Compound  Symmetry  Theory  Result
Cr3O8Rb  C2/m  r2SCAN+U  band gap pressure coefficient 19.2 meV/GPa; calculated hydrostatic deformation potential of the gap (dE_g/dlnV) -0.48 eV; calculated direct band gap deformation potential ∂E_g,dir/∂ln V 0.16 eV; d ln μ/d ln V of the magnetic moment μ -0.05; bulk modulus B 25.0 GPa
AsP3  Pm  r2SCAN+rVV10  band gap pressure coefficient -141 meV/GPa; calculated hydrostatic deformation potential of the gap (dE_g/dlnV) 3.53 eV; calculated direct band gap deformation potential ∂E_g,dir/∂ln V 3.46 eV; bulk modulus B 25.0 GPa
Mn3Rh2Se8  C2/m  DFT (r2SCAN)  band gap pressure coefficient -37.9 meV/GPa; calculated hydrostatic deformation potential of the gap (dE_g/dlnV) 1.51 eV; calculated direct band gap deformation potential ∂E_g,dir/∂ln V 1.51 eV; d ln μ/d ln V of the magnetic moment μ 0.32; bulk modulus B 39.9 GPa
AsLa2O2SbZn2  P4mm  DFT (r2SCAN)  band gap pressure coefficient -14.2 meV/GPa; calculated hydrostatic deformation potential of the gap (dE_g/dlnV) 0.97 eV; calculated direct band gap deformation potential ∂E_g,dir/∂ln V 0.97 eV; bulk modulus B 68.4 GPa
BaBiO2Cl  Cmcm  DFT (r2SCAN)  band gap pressure coefficient 39.7 meV/GPa; calculated hydrostatic deformation potential of the gap (dE_g/dlnV) -1.54 eV; calculated direct band gap deformation potential ∂E_g,dir/∂ln V -1.57 eV; bulk modulus B 38.8 GPa
FeO4VZn  C2/m  r2SCAN+U  band gap pressure coefficient -11.9 meV/GPa; calculated hydrostatic deformation potential of the gap (dE_g/dlnV) 2.21 eV; calculated direct band gap deformation potential ∂E_g,dir/∂ln V 2.22 eV; d ln μ/d ln V of the magnetic moment μ 0.17; bulk modulus B 186 GPa
Cr3O24P6W  P1  r2SCAN+U  band gap pressure coefficient 29.7 meV/GPa; calculated hydrostatic deformation potential of the gap (dE_g/dlnV) -1.83 eV; calculated direct band gap deformation potential ∂E_g,dir/∂ln V -1.83 eV; d ln μ/d ln V of the magnetic moment μ 0.61; bulk modulus B 61.6 GPa
FH3O4S  Pnma  r2SCAN+rVV10  band gap pressure coefficient 96.2 meV/GPa; calculated hydrostatic deformation potential of the gap (dE_g/dlnV) -1.55 eV; calculated direct band gap deformation potential ∂E_g,dir/∂ln V -1.61 eV; bulk modulus B 16.1 GPa